{"compound": "Ca3Al2Ge3", "space_group": "No. 63", "method": "DFT-LDA", "crystal density [g/cm3]": 3.84, "total density of states (TDOS) at EF [per eV per atom]": 0.262}
{"compound": "CdCrO3(SO4)", "space_group": "No. 2", "method": "r2SCAN meta-GGA", "crystal density [g/cm3]": 3.33, "cohesive energy Ec [eV per atom]": 4.30}
{"compound": "Zr4TcB2As", "space_group": "No. 38", "method": "r2SCAN meta-GGA", "crystal density [g/cm3]": 7.37, "E_hull (compound itself excluded from the hull) [meV per atom]": 163, "cohesive energy Ec [eV per atom]": 6.27, "total density of states (TDOS) at EF [per eV per atom]": 0.27}
{"compound": "CrNi2B3", "space_group": "Cmcm", "method": "DFT (PBE)", "crystal density [g/cm3]": 6.81, "E_hull (compound itself excluded from the hull) [meV per atom]": 39, "cohesive energy Ec [eV per atom]": 5.72, "total density of states (TDOS) at EF [per eV per atom]": 0.32}
{"compound": "FeRuF6", "space_group": "No. 14", "method": "r²SCAN+rVV10", "crystal density [g/cm3]": 4.74, "E_hull (compound itself excluded from the hull) [meV per atom]": 3, "cohesive energy Ec [eV per atom]": 4.37}
{"compound": "Co4H", "space_group": "No. 72", "method": "r2SCAN meta-GGA", "crystal density [g/cm3]": 8.57, "E_hull (compound itself excluded from the hull) [meV per atom]": 126, "cohesive energy Ec [eV per atom]": 4.12, "total density of states (TDOS) at EF [per eV per atom]": 0.69}
{"compound": "La2AgIn", "space_group": "No. 225", "method": "r2SCAN meta-GGA", "crystal density [g/cm3]": 6.96, "E_hull (compound itself excluded from the hull) [meV per atom]": 18, "cohesive energy Ec [eV per atom]": 3.73, "total density of states (TDOS) at EF [per eV per atom]": 0.83}
{"compound": "LiTl2InF6", "space_group": "No. 225", "method": "r²SCAN+rVV10", "crystal density [g/cm3]": 7.43, "E_hull (compound itself excluded from the hull) [meV per atom]": -15, "cohesive energy Ec [eV per atom]": 4.02}
{"compound": "FeSeS", "space_group": "No. 198", "method": "r2SCAN meta-GGA", "crystal density [g/cm3]": 6.35, "cohesive energy Ec [eV per atom]": 3.75}
{"compound": "NbO(AsO4)", "space_group": "No. 85", "method": "r2SCAN meta-GGA", "crystal density [g/cm3]": 4.67, "cohesive energy Ec [eV per atom]": 5.47}
{"compound": "BeCO3 (beryllium carbonate)", "space_group": "No. 161", "method": "r²SCAN+rVV10", "crystal density [g/cm3]": 2.36, "E_hull (compound itself excluded from the hull) [meV per atom]": 143, "cohesive energy Ec [eV per atom]": 5.98}
{"compound": "AlCrO2", "space_group": "No. 166", "method": "r²SCAN+U", "crystal density [g/cm3]": 4.39, "E_hull (compound itself excluded from the hull) [meV per atom]": 165, "total density of states (TDOS) at EF [per eV per atom]": 0.08}
{"compound": "tetragonal SrHfO3", "space_group": "I4/mcm", "method": "r2SCAN meta-GGA", "crystal density [g/cm3]": 7.63, "E_hull (compound itself excluded from the hull) [meV per atom]": 7, "cohesive energy Ec [eV per atom]": 6.98, "experiment": "SrHfO3 (orthorhombic perovskite, Pnma): density = 7.6 g/cm³"}
{"compound": "Cs4CdP2", "space_group": "No. 166", "method": "r2SCAN meta-GGA", "crystal density [g/cm3]": 3.66, "E_hull (compound itself excluded from the hull) [meV per atom]": -107, "cohesive energy Ec [eV per atom]": 1.97}
{"compound": "LiAl3", "space_group": "No. 194", "method": "r2SCAN meta-GGA", "crystal density [g/cm3]": 2.28, "E_hull (compound itself excluded from the hull) [meV per atom]": 39, "cohesive energy Ec [eV per atom]": 3.15, "total density of states (TDOS) at EF [per eV per atom]": 0.32}
{"compound": "Li2AlCrS4", "space_group": "P2/m", "method": "DFT (PBE)", "crystal density [g/cm3]": 2.88, "cohesive energy Ec [eV per atom]": 4.01}
{"compound": "Cs2GdGaO4", "space_group": "No. 82", "method": "r2SCAN meta-GGA", "crystal density [g/cm3]": 5.49, "E_hull (compound itself excluded from the hull) [meV per atom]": 40, "cohesive energy Ec [eV per atom]": 4.81}
{"compound": "LiTl2GaF6", "space_group": "No. 225", "method": "DFT (PBE)", "crystal density [g/cm3]": 6.76, "E_hull (compound itself excluded from the hull) [meV per atom]": 13, "cohesive energy Ec [eV per atom]": 3.89}
{"compound": "ZrTi6Ta", "space_group": "No. 187", "method": "r2SCAN meta-GGA", "crystal density [g/cm3]": 6.41, "E_hull (compound itself excluded from the hull) [meV per atom]": 79, "cohesive energy Ec [eV per atom]": 5.14, "total density of states (TDOS) at EF [per eV per atom]": 1.30}
{"compound": "GeH4", "space_group": "C2/c", "method": "r²SCAN+rVV10", "crystal density [g/cm3]": 2.81, "E_hull (compound itself excluded from the hull) [meV per atom]": 246, "cohesive energy Ec [eV per atom]": 2.44}
{"compound": "Sr2Mn2As2O", "space_group": "No. 49", "method": "r2SCAN meta-GGA", "crystal density [g/cm3]": 4.66, "E_hull (compound itself excluded from the hull) [meV per atom]": 59, "cohesive energy Ec [eV per atom]": 4.12}
{"compound": "BeTe2", "space_group": "P-421m", "method": "rev-vdW-DF2", "crystal density [g/cm3]": 5.25, "E_hull (compound itself excluded from the hull) [meV per atom]": 86}
{"compound": "TiVF6", "space_group": "No. 146", "method": "r²SCAN+U", "crystal density [g/cm3]": 3.23, "E_hull (compound itself excluded from the hull) [meV per atom]": 112}
{"compound": "1T-niobium ditelluride", "method": "r²SCAN+D4", "crystal density [g/cm3]": 7.01, "total density of states (TDOS) at EF [per eV per atom]": 0.663, "experiment": "NbTe2 (C2/m): density = 7.6 g/cm³"}